Computed values

Task: estimate the DFT (PBEsol) result for rhombohedral PdPt₂Co₅ in R3m, #160 ((11-20)-layered antiferromagnetic order).
Answer: ρ 13.34 g/cc and ⟨dNN⟩ 2.439 angstrom

Task: estimate the DFT (PBEsol) result for cuprokalininite (copper thiochromite) (relaxed from Fd-3m).
Answer: ρ 4.327 g/cc, ⟨dNN⟩ 2.259 angstrom, a-axis lattice constant 9.684 angstrom and shortest Cu nearest-neighbor distance 2.223 angstrom
In the lab, it shows a = 9.822 Å (spinel, X-ray diffraction).

Q: What does DFT (PBEsol) give for hexagonal CuPtCo₄ in P-6, #174?
A: The ρ is 11.97 g/cc, the ⟨dNN⟩ is 2.506 angstrom, the a-axis lattice constant is 4.385 angstrom, the c-axis length is 4.118 angstrom and the average of the 12 shortest interatomic distances from the Pt site is 2.541 angstrom.

Task: estimate the DFT (r2SCAN) result for Cr8Ta in I4/mmm.
Answer: ρ 9.165 g/cc, ⟨dNN⟩ 2.416 angstrom, a-axis lattice constant 8.654 angstrom, c-axis length 2.888 angstrom and average of the 14 shortest interatomic distances from the Cr site 2.659 angstrom

Q: What does DFT (r2SCAN) give for tetragonal PdCo₂VN in P4/mmm, #123?
A: The ρ is 8.509 g/cc, the ⟨dNN⟩ is 2.071 angstrom, the a-axis lattice constant is 3.810 angstrom, the c-axis length is 3.889 angstrom and the average of the 2 shortest interatomic distances from the V site is 1.944 angstrom.

Q: What does DFT (r2SCAN) give for trigonal B₂Al₄As₅P in P3m1, #156?
A: The ρ is 3.804 g/cc, the ⟨dNN⟩ is 2.246 angstrom, the a-axis lattice constant is 3.770 angstrom, the c-axis length is 18.98 angstrom and the average of the 4 shortest interatomic distances from the B site is 2.221 angstrom.

Q: What does DFT (r2SCAN) give for hexagonal Ga₂V in P6₂22, #180?
A: The ρ is 7.111 g/cc, the ⟨dNN⟩ is 2.562 angstrom, the a-axis lattice constant is 4.863 angstrom, the c-axis length is 6.512 angstrom and the average of the 10 shortest interatomic distances from the Ga site is 2.725 angstrom.

Task: estimate the DFT (r2SCAN) result for rhombohedral Fe₄C₃O in R-3m, #166.
Answer: ρ 6.806 g/cc, ⟨dNN⟩ 1.980 angstrom, a-axis lattice constant 2.864 angstrom, c-axis length 28.38 angstrom and average of the 6 shortest interatomic distances from the Fe site 2.037 angstrom